{"formula": "WAs", "sg": "I41md", "xc": "PBEsol", "elastic Debye temperature [K]": 337.7}
{"formula": "Al3PSb2", "sg": "I-4m2", "xc": "PBE", "volume [Å³/atom]": 27.0}
{"formula": "HfNbC2", "sg": "P4/mmm", "case": "1:1 superlattice", "xc": "PBEsol+SOC", "density of states within about 0.4 eV of the Fermi level [states/eV per atom]": 0.296}
{"formula": "TiWVC", "sg": "P63mc", "xc": "PBEsol", "density [g/cm³]": 9.541, "mean distance to the nearest neighbour [Å]": 2.267, "lattice constant a [Å]": 2.919, "lattice constant c [Å]": 13.90, "mean distance from the V site to its 12 nearest neighbours [Å]": 2.856}